Calculated properties

1. Bi3InTe6 [R3m]: HSE06 + spin-orbit coupling undoped conductivity over relaxation time (c, 300 K) 0.25 ×10¹⁸ per Ω m s, undoped conductivity over relaxation time (c, 600 K) 0.47 ×10¹⁸ per Ω m s, undoped conductivity over relaxation time (c, 900 K) 0.83 ×10¹⁸ per Ω m s
2. BaNiN3 [C2/m]: HSE06 + spin-orbit coupling undoped conductivity over relaxation time (best conducting, 900 K) 0.00056 ×10¹⁸ per Ω m s, undoped conductivity over relaxation time (second, 900 K) 0.00037 ×10¹⁸ per Ω m s, undoped conductivity over relaxation time (third, 900 K) 0.00028 ×10¹⁸ per Ω m s
3. La3Si3Cl2 [C2/m]: r2SCAN + spin-orbit coupling (remark: The undoped crystal's own electrons and holes change the coefficient by 10 μV/K or more up to 10²¹ per cm³ at 300 K, up to 10²¹ at 600 K and up to 10²¹ at 900 K, and the second set's often at heavier doping and lower temperature too. Those values, of which some even have their sign reversed, hang on the overlap, and on giving electrons and holes the same relaxation time. r2SCAN can close a real gap. HSE06 gives these bands no gap) undoped conductivity over relaxation time (second, 600 K) 38 ×10¹⁸ per Ω m s
4. Sr2CuZn2P3 [P6_3/mmc]: HSE06 + spin-orbit coupling undoped conductivity over relaxation time (c, 600 K) 0.0017 ×10¹⁸ per Ω m s
5. Ag3InAl2Se6 [I-4]: r2SCAN + spin-orbit coupling (remark: The undoped crystal's own electrons and holes change the coefficient by 10 μV/K or more up to 10¹⁸ per cm³ at 900 K, and the second set's often at heavier doping and lower temperature too. Those values hang on the gap, and on giving electrons and holes the same relaxation time. r2SCAN usually makes a gap too narrow. HSE06 gives these bands a gap of 1.75 eV) undoped conductivity over relaxation time (600 K) 3.3e-05 ×10¹⁸ per Ω m s
6. Sb2S3 (antimony trisulfide) [C2/m]: r2SCAN + spin-orbit coupling (remark: The undoped crystal's own electrons and holes change the coefficient by 10 μV/K or more up to 10¹⁸ per cm³ at 900 K, and the second set's often at heavier doping and lower temperature too. Those values hang on the gap, and on giving electrons and holes the same relaxation time. r2SCAN usually makes a gap too narrow. HSE06 gives these bands a gap of 1.69 eV) undoped conductivity over relaxation time (600 K) 3.2e-05 ×10¹⁸ per Ω m s
7. Sb2Se2S [R-3m]: r2SCAN + spin-orbit coupling (remark: The undoped crystal's own electrons and holes change the coefficient by 10 μV/K or more up to 10¹⁸ per cm³ at 300 K, up to 10¹⁹ at 600 K and up to 10²⁰ at 900 K, and the second set's often at heavier doping and lower temperature too. Those values hang on the gap, and on giving electrons and holes the same relaxation time. r2SCAN usually makes a gap too narrow. HSE06 gives these bands a gap of 0.18 eV) undoped conductivity over relaxation time (900 K) 1.9 ×10¹⁸ per Ω m s
8. Sr6GaN5 [P63/mcm]: HSE06 + spin-orbit coupling undoped conductivity over relaxation time (600 K) 8.9e-05 ×10¹⁸ per Ω m s
9. Pb3SnTe4 [Pm-3m]: HSE06 + spin-orbit coupling undoped conductivity over relaxation time (300 K) 2.7 ×10¹⁸ per Ω m s, undoped conductivity over relaxation time (600 K) 4.2 ×10¹⁸ per Ω m s, undoped conductivity over relaxation time (900 K) 6.5 ×10¹⁸ per Ω m s
10. Sr5As4 [Cmce]: r2SCAN + spin-orbit coupling (remark: The undoped crystal's own electrons and holes change the coefficient by 10 μV/K or more up to 10¹⁸ per cm³ at 600 K and up to 10¹⁹ at 900 K, and the second set's often at heavier doping and lower temperature too. Those values hang on the gap, and on giving electrons and holes the same relaxation time. r2SCAN usually makes a gap too narrow. HSE06 gives these bands a gap of 1.03 eV) undoped conductivity over relaxation time (b, 300 K) 1.1e-05 ×10¹⁸ per Ω m s, undoped conductivity over relaxation time (c, 300 K) 1.9e-05 ×10¹⁸ per Ω m s
11. Ca3TeSe2 [P-3m1]: HSE06 + spin-orbit coupling undoped conductivity over relaxation time (a, 900 K) 2.7e-05 ×10¹⁸ per Ω m s, undoped conductivity over relaxation time (c, 900 K) 1.6e-05 ×10¹⁸ per Ω m s
12. AgCuS (silver copper sulfide) [Pnma]: r2SCAN + spin-orbit coupling (remark: The undoped crystal's own electrons and holes change the coefficient by 10 μV/K or more up to 10¹⁸ per cm³ at 600 K and up to 10¹⁹ at 900 K, and the second set's often at heavier doping and lower temperature too. Those values, of which some even have their sign reversed, hang on the gap, and on giving electrons and holes the same relaxation time. r2SCAN usually makes a gap too narrow) undoped conductivity over relaxation time (a, 300 K) 5.1e-06 ×10¹⁸ per Ω m s, undoped conductivity over relaxation time (b, 300 K) 1.4e-05 ×10¹⁸ per Ω m s
13. Cu4Mo5O17 [P-1]: r2SCAN + spin-orbit coupling (remark: The undoped crystal's own electrons and holes change the coefficient by 10 μV/K or more up to 10¹⁸ per cm³ at 600 K and up to 10²⁰ at 900 K, and the second set's often at heavier doping and lower temperature too. Those values, of which some even have their sign reversed, hang on the gap, and on giving electrons and holes the same relaxation time. r2SCAN usually makes a gap too narrow. HSE06 gives these bands a gap of 1.65 eV; The holes are so heavy that they may hop rather than move in bands, which the calculation assumes) undoped conductivity over relaxation time (900 K) 0.024 ×10¹⁸ per Ω m s
14. NaAsS2 [P2_1/c]: HSE06 + spin-orbit coupling undoped conductivity over relaxation time (900 K) 3.1e-05 ×10¹⁸ per Ω m s
15. ErIr3B2 [P6/mmm]: hybrid DFT (HSE06) undoped conductivity over relaxation time (300 K) 360 ×10¹⁸ per Ω m s, undoped conductivity over relaxation time (600 K) 360 ×10¹⁸ per Ω m s, undoped conductivity over relaxation time (900 K) 360 ×10¹⁸ per Ω m s
16. W2MoS6 [P3m1]: r2SCAN + spin-orbit coupling (remark: The undoped crystal's own electrons and holes change the coefficient by 10 μV/K or more up to 10¹⁸ per cm³ at 900 K, and the second set's often at heavier doping and lower temperature too. Those values hang on the gap, and on giving electrons and holes the same relaxation time. r2SCAN usually makes a gap too narrow. HSE06 gives these bands a gap of 1.35 eV) undoped conductivity over relaxation time (c, 600 K) 6.4e-05 ×10¹⁸ per Ω m s, undoped conductivity over relaxation time (c, 900 K) 0.0028 ×10¹⁸ per Ω m s
17. hexagonal Ge2Sb2Te5 [P-3m1]: r2SCAN + spin-orbit coupling (remark: The undoped crystal's own electrons and holes change the coefficient by 10 μV/K or more up to 10¹⁸ per cm³ at 300 K, up to 10¹⁹ at 600 K and up to 10²⁰ at 900 K, and the second set's often at heavier doping and lower temperature too. Those values hang on the gap, and on giving electrons and holes the same relaxation time. r2SCAN usually makes a gap too narrow. HSE06 gives these bands a gap of 0.25 eV) undoped conductivity over relaxation time (a, 900 K) 5.4 ×10¹⁸ per Ω m s, undoped conductivity over relaxation time (c, 600 K) 0.33 ×10¹⁸ per Ω m s, undoped conductivity over relaxation time (c, 900 K) 1.8 ×10¹⁸ per Ω m s
18. Ge5Te4Se [C2/m]: r2SCAN + spin-orbit coupling (remark: The undoped crystal's own electrons and holes change the coefficient by 10 μV/K or more up to 10¹⁸ per cm³ at 300 K, up to 10¹⁹ at 600 K and up to 10²⁰ at 900 K, and the second set's often at heavier doping and lower temperature too. Those values hang on the gap, and on giving electrons and holes the same relaxation time. r2SCAN usually makes a gap too narrow. HSE06 gives these bands a gap of 0.27 eV) undoped conductivity over relaxation time (900 K) 14 ×10¹⁸ per Ω m s
19. CaYCuTe2Se [Cmcm]: r2SCAN + spin-orbit coupling (remark: The undoped crystal's own electrons and holes change the coefficient by 10 μV/K or more up to 10¹⁹ per cm³ at 900 K, and the second set's often at heavier doping and lower temperature too. Those values hang on the gap, and on giving electrons and holes the same relaxation time. r2SCAN usually makes a gap too narrow. HSE06 gives these bands a gap of 1.01 eV) undoped conductivity over relaxation time (c, 300 K) 1.9e-06 ×10¹⁸ per Ω m s
20. CuCoPtS4 [Imma]: HSE06 + spin-orbit coupling undoped conductivity over relaxation time (600 K) 0.00012 ×10¹⁸ per Ω m s, undoped conductivity over relaxation time (900 K) 0.010 ×10¹⁸ per Ω m s
21. YCuO3 [Pbcm]: r2SCAN + spin-orbit coupling (remark: The undoped crystal's own electrons and holes change the coefficient by 10 μV/K or more up to 10¹⁸ per cm³ at 900 K, and the second set's often at heavier doping and lower temperature too. Those values hang on the gap, and on giving electrons and holes the same relaxation time. r2SCAN usually makes a gap too narrow) undoped conductivity over relaxation time (600 K) 4.4e-05 ×10¹⁸ per Ω m s
22. Ba2AgCuS2F2 [P-4m2]: r2SCAN + spin-orbit coupling undoped conductivity over relaxation time (a, 900 K) 6.8e-05 ×10¹⁸ per Ω m s, undoped conductivity over relaxation time (c, 900 K) 3.5e-05 ×10¹⁸ per Ω m s
23. AgPSe3 [C2/m]: HSE06 + spin-orbit coupling undoped conductivity over relaxation time (best conducting, 900 K) 0.0022 ×10¹⁸ per Ω m s, undoped conductivity over relaxation time (second, 900 K) 0.0011 ×10¹⁸ per Ω m s, undoped conductivity over relaxation time (third, 900 K) 0.0010 ×10¹⁸ per Ω m s
24. Bi2TeI [R-3m]: HSE06 + spin-orbit coupling undoped conductivity over relaxation time (c, 300 K) 1.2 ×10¹⁸ per Ω m s, undoped conductivity over relaxation time (c, 600 K) 1.4 ×10¹⁸ per Ω m s, undoped conductivity over relaxation time (c, 900 K) 1.8 ×10¹⁸ per Ω m s